First-principles data

- rhombohedral MnPdTe (No. 160), cadmium substitutional on manganese, sublattice concentration 1/8: HSE net spin moment of the cell 5.001 μB, largest spin moment on one atom 4.543 μB
- MoPO4 (Cmcm, orthorhombic), neutral Mo interstitial (Mo_i), 48-atom supercell: GAM (remark: not the ground state; doubtful) net spin moment of the cell 18 μB, largest spin moment on one atom 2.620 μB
- Hf2ZrTiS8 (P3m1), neutral S vacancy (site 6 of 8), 36-atom cell: r2SCAN+D3(BJ) net spin moment of the cell 1.981 μB, largest spin moment on one atom 0.527 μB
- monoclinic Rb<sub>2</sub>AcLaS<sub>4</sub> (No. 10), antimony substitutional on sulfur (next to 2 Ac, 1 La and 3 Rb), sublattice concentration 1/16: r²SCAN net spin moment of the cell 1 μB
- Co3NiO8 (R-3m), neutral Ni-on-Co antisite, 24-atom cell: HSE12 net spin moment of the cell 5 μB, largest spin moment on one atom 1.146 μB
- rhombohedral Mg<sub>3</sub>Al<sub>2</sub>Se<sub>6</sub> (No. 146), copper substitutional on magnesium, sublattice concentration 1/9: TASK net spin moment of the cell 1.006 μB, largest spin moment on one atom 0.347 μB
- aluminum trichloride, Sn replacing Al (Sn_Al) in a sheet, 1 out of 8: PBEsol+SOC net spin moment of the cell 1 μB, largest spin moment on one atom 0.323 μB, largest orbital moment on one atom, in size 0.001 μB
- Zn3SSe2 (P3m1), neutral Zn vacancy (site 4 of 6), 36-atom cell: r²SCAN (remark: doubtful) net spin moment of the cell 0.285 μB, largest spin moment on one atom 0.045 μB